DFT results

At the RPBE ΔSCF on r2SCAN+rVV10 geometries level, a surface Ta atom (bonded to H and 10 Ta, and to C of the adsorbate; 0.1 Å above the adsorbate-free surface's top heavy atom; one of 2 alike) beside reacted C2H4 (split into C2H2 (on Ta) and 2 × H (on Ta)) on adsorbate-free Ta(110) (coverage = 0.81/nm2) (remark: other products may be lower) shows a BE(Ta 4f7/2) relative to the Fermi edge with single-line experimental calibration of 22.14 eV and a binding energy offset of the tantalum 4f7/2 photoemission peak from the substrate's own peak of 0.58 eV.